Calculated properties

MoNbRuTi [F-43m, no. 216]; DFT (r2SCAN); volume per atom: 15.6 Å³/atom
Ga4PNSb2 [Amm2]; PET-OMat-S (machine-learned potential); lowest optical-branch frequency at the BZ center (negative for an imaginary mode): 50.15 1/cm
MoMn2O6 [P-31m]; DFT-PBEsol (remark: doubtful); lowest optical-branch frequency at the BZ center (negative for an imaginary mode): 240.4 1/cm
MgNiY2 [P4/mmm, no. 123], at the lattice parameters of Y2NiZn; DFT-PBEsol (remark: doubtful); electron-phonon resistivity at 300 K: 26.7 μΩ cm
AlCo3Zr2 [R-3m, no. 166]; DFT-PBEsol; bulk modulus B: 179 GPa
Cd4HgS3Se2 [Imm2]; DFT-PBEsol; aggregate shear-wave velocity VS: 1.690 km/s; Debye temperature from elastic constants: 191.1 K
ordered In2.5Ga0.5S4 [I-4, no. 82], at p = 4 GPa; HISS; density of electronic states g(E) within roughly 0.4 eV on either side of the Fermi level: 0.184 states/eV per atom
CoNiS2 [P-4m2, no. 115], +1% uniaxial deformation along [100]; r²SCAN+rVV10; density of electronic states g(E) within roughly 0.4 eV on either side of the Fermi level: 0.672 states/eV per atom; frequency of the highest optical mode at Γ in the computed cell: 343.9 1/cm; maximum atom-resolved spin moment: 1.864 Bohr magnetons; E_strain: 0.652 meV atom⁻¹; uniaxial stress (tension positive): 1.215 GPa